{"formula": "Al₁₂RhRu", "sg": "Amm2", "case": "neutral point defect Bᵢ, 28-atom supercell", "xc": "PBEsol", "average DOS within approximately ±0.4 eV of the Fermi level [states/eV per atom]": 0.324}
{"formula": "HgZnTe2", "sg": "I-42d", "case": "(110) surface, 13.4 Å film", "xc": "r2SCAN", "surface energy per unit area [J/m^2]": 0.23}